compound	space group	system	method	calculated electronic band gap [eV]
scheelite-type SrMoO4	I41/a	+3% uniaxial strain along [001]	HSE06@PBE	5.55
InVO4	Cmmm, orthorhombic	-	vdW-DF-C09	0.55
ordered WS1.75Se0.25	P3m1, trigonal	ε_biax = +0.5% in the (0001) plane	optB88-vdW	0.78
ordered W0.5Mo0.5Se2	-	two-dimensional structure, in-plane strain: +4%, biaxial	HSE03	1.28
AgBiO2	C2/m, monoclinic	+2.4% axial strain in the [001] direction	PBEsol	1.19
alpha-BeCl2	Ibam, orthorhombic	+1.5% axial strain in the [001] direction	rev-vdW-DF2	6.33
SbBN2	C2/m, monoclinic	under biaxial strain of +2.4% in the (100) plane, other dimensions fixed	LDA	0.19
NiCu5	C2/m	-1% biaxial strain in the (001) plane	PBEsol	0.00